Computed values

* amorphous In-Ga oxide (In:Ga = 1:1), O atom (neighbours Ga at 1.84 Å (which has 4 O), Ga at 1.88 Å (5 O), In at 2.24 Å (5 O); 3.86 Å from the defect) at an O vacancy (charge +2; the missing O was bonded to 2 In and 1 Ga; nearest metals In at 2.1 Å, In at 2.7 Å, Ga at 3.0 Å, Ga at 3.1 Å and Ga at 3.2 Å): r2SCAN with a full core hole (remark: such values missed their lab check; a learned potential made the glass; includes a lasting rearrangement of the glass) shift of the onset of the O K-edge absorption (relative to the same atom without the defect) 0.08 eV, shift of the centroid of the O K-edge absorption (relative to the same atom without the defect) 0.31 eV
* a (001) superlattice of rock-salt MgO and BeO, 2 and 2 cation planes in turn, stress-free, space group P4/nmm: r2SCAN+rVV10 (remark: not checked against measurements; the rock-salt cell is probably only metastable; the structure is a saddle, not a minimum) share of O in the valence band edge 0.97, share of O in the conduction band edge 0.49, share of Be in the conduction band edge 0.29, share of Mg in the conduction band edge 0.22
* 4H-SiC in P6$_3$mc, vacancy–H complex (V$_{Si}$–H$_{i}$), 4H polytype, charge -1, spin 1, on the hexagonal site of Si, about C3v symmetry, nucleus: H with 1 C at 1.10 Å, part of the defect, 2.49 Å from the atom with the most spin: PBEsol on HSE06 geometries isotropic ¹H hyperfine coupling a -0.41 MHz, axial ¹H hyperfine coupling b (A∥ = a + 2b) 0.66 MHz, net spin on the atom (in its Voronoi cell) 0.041 electrons
* originally adsorbate-free bixbyite Y$_2$O$_3$(111) following oxygen-to-chlorine exchange (0.5 O removed per nm², 2 Cl added per O removed), 1.94 nm^2 surface supercell: r2SCAN+rVV10 shift of the vacuum level from the unmodified surface (against the potential deep in the slab) 0.33 eV
* isolated neutral Ga–Te diatomic system, pair energy minus the sum of the isolated-atom energies, lowest state found: scalar-relativistic Hartree-Fock (remark: not checked against measurements) interaction energy (0.8 Å apart) 474.8 eV, interaction energy (0.9 Å apart) 289.8 eV, interaction energy (1 Å apart) 178.5 eV, interaction energy (1.1 Å apart) 112.4 eV, interaction energy (1.2 Å apart) 72.43 eV, interaction energy (1.3 Å apart) 47.38 eV
* otherwise clean Si(001)-2×1 with an in-plane strain of −3.0%, reaction SiH2* → SiH* + H* (decomposition of an adsorbed fragment; the group's H moves to a surface Si atom that is bonded to its site) bridging neighbouring atoms of two dimers in one row (Si and Si), periodic surface cell, 2.22 nm²: HSE06-D3(BJ)//r2SCAN+rVV10 (remark: r2SCAN+rVV10 missed its lab check on barriers; a spin crossing wasn't calculated; a state with two lone dangling bonds may have a lower, spin-polarized form) activation barrier 1.06 eV
* elementary step O$_3$* → O$_2$* + O* on O-covered Rh(111) with 6.0 preadsorbed O atoms per nm², cell cross-section 1.01 nm^2: harmonic transition-state theory on rev-vdW-DF2 (remark: this method missed its lab check on clean surfaces' barriers; an adsorbed state may be short-lived; it may split as it lands) log10 of the forward rate constant in s⁻¹ (200 °C) 12.7, log10 of the forward rate constant in s⁻¹ (300 °C) 12.8, log10 of the forward rate constant in s⁻¹ (400 °C) 12.8
* fluorinated β-Ga2O3(010), with 11.6 F per nm², ligand transfer F* + SiHCl(CH3)2 → Cl* + SiHF(CH3)2, which hands Cl to a top Ga atom (originally bonded to 3 F and 2 O), 1.37 nm² cell: RPBE//r2SCAN+rVV10 (remark: r2SCAN+rVV10 missed its lab check on barriers; includes a rearrangement after desorption; the surface is metastable, as it has a lower form) overall barrier (largest rise from any state to a later one, desorption included) 1.08 eV